compound  symmetry  case  method  remark  result  measured
Ca2 Ga1 Mg3  R-3m  neutral vacant Mg site, 24-atom cell  r²SCAN+D4  -  density of states within about 0.4 eV of the Fermi level 0.587 states/eV per atom  -
Ir1 Mo2 V1 Zr2  Cmcm  -  r2SCAN meta-GGA  -  formation energy -0.43 eV/atom  -
Be1 H1 Sb1 Sr1  P3m1  (11-20)-oriented surface, 8.4 Å film  r2SCAN meta-GGA  -  ionization potential 4.45 eV  -
Pd4 Rh1  R-3m  (10-11)-oriented surface, 4.7 Å film  rev-vdW-DF2  doubtful: it includes the strain energy of another functional's geometry  surface energy 2.06 J/m2  -
Ca1 Ga2 Ru1  Pnma  (001)-oriented surface, 8.8 Å film  r2SCAN meta-GGA  -  work function 3.17 eV  -
Cu2O  Pn-3m  (311) surface, 6.4 Å film  HISS  -  computed band gap 2.38 eV  bulk Cu2O (cuprite, Pn-3m): band gap 2.1 eV
Pt1 Ru2 W1  P4/mmm  neutral antisite Ru on the Pt sublattice, 32-atom cell, from the pure elements  r2SCAN meta-GGA  -  formation energy 0.52 eV  -
TeO2  Fdd2  (010) surface, 10.6 Å film  PBEsol+D3(BJ)  -  electron affinity 2.15 eV  -